Simulation summary

Ti<sub>6</sub>Ge<sub>2</sub>Si [P31m], neutral Ti on the Ge site (TiGe), supercell of 54 atoms by DFT (r2SCAN) => electronic DOS in a window of about ±0.4 eV centered on the Fermi energy 0.670 states/eV per atom
RuCoNiCu<sub>2</sub>Al<sub>5</sub> [Amm2] by DFT-PBEsol => K<sub>0</sub> 169 GPa
Rb<sub>2</sub>CuAuCl<sub>6</sub> (rubidium copper gold chloride) [I4/mmm] by DFT (r2SCAN) => length of lattice vector a 7.075 angstrom, c lattice constant 10.63 angstrom
Zr-Pd-Ga compound ZrPd<sub>6</sub>Ga [P4/mmm], Ag replacing Pd (AgPd) (next to 2 Ga, 8 Pd and 2 Zr), on 1 of 24 sublattice sites by DFT (r2SCAN) => substitutional energy 0.59 eV
TlCdInBr6 [P312], (11-20) surface, 14.0 Å film by HISS => conduction band minimum below the vacuum level 3.87 eV
4Ha-NbSe<sub>2</sub>, Te replacing Se (TeSe) (site 1 of 4), x_Te = 12.5% by DFT-PBEsol => electronic DOS in a window of about ±0.4 eV centered on the Fermi energy 0.770 states/eV per atom
monoclinic wolframite ScNbO<sub>4</sub> (110) surface, 11.0 Å thick film by GAM (remark: doubtful: it includes the strain energy of another functional's geometry) => surface energy σ 1.27 J/m^2
Mn-Cu-Al compound Mn<sub>3</sub>CuAl<sub>4</sub> [P4/mmm], Zn replacing Mn (ZnMn) (site 2 of 2), on 1 of 12 sublattice sites by MACE-MPA-0 (machine-learned potential) => substitutional energy 0.73 eV
Ca-Pd-In-Ga compound CaPd<sub>2</sub>InGa [P4/nmm], (100) surface plane, 8.7 Å thick film by MS-B86bl => electronic DOS in a window of about ±0.2 eV centered on the Fermi energy 0.474 states/eV per atom
Sr2MgAu4In3 [C222], Cd substituting for Au (site 1 of 3), 1 in 12 by r2SCAN+SOC => electronic DOS in a window of about ±0.4 eV centered on the Fermi energy 0.459 states/eV per atom
Mg-Ti-Sn compound Mg<sub>2</sub>TiSn [P4/mmm], neutral Sn monovacancy (VSn), 32-atom supercell, elemental reference states by DFT-PBEsol => energy of formation 2.61 eV
Sc-Pd-Ga compound Sc<sub>2</sub>Pd<sub>2</sub>Ga [Immm] by DFT (r2SCAN) => length of lattice vector a 4.289 angstrom, b-axis lattice constant 5.473 angstrom, c lattice constant 7.702 angstrom
PdGeS<sub>2</sub>Se [C2/m] by hybrid DFT (HSE06) (remark: doubtful: it includes the strain energy of another functional's geometry) => ΔE<sub>f</sub> -0.45 eV atom⁻¹
Nb<sub>3</sub>VTe<sub>8</sub> (niobium vanadium telluride) [R-3m], freestanding sheet, 3-layer-thick film by r2SCAN+D3(BJ) (remark: not the ground state) => energy of cleavage 0.42 J/m^2
TiMoC (titanium molybdenum carbide), film with its surfaces parallel to the (11-20) planes, t ≈ 8 Å, outermost Ti atoms replaced with Al by optB88-vdW => electronic DOS in a window of about ±0.2 eV centered on the Fermi energy 0.813 states/eV per atom
L12 CrPt<sub>3</sub> [Pm-3m], Au replacing Cr (AuCr), x_Au = 25% by DFT (LDA) => electronic DOS in a window of about ±0.4 eV centered on the Fermi energy 1.157 states/eV per atom, spin polarization near the Fermi level 46.06 %, M<sub>tot</sub> per cell 7.273 μ_B, maximum local spin moment 2.845 μ_B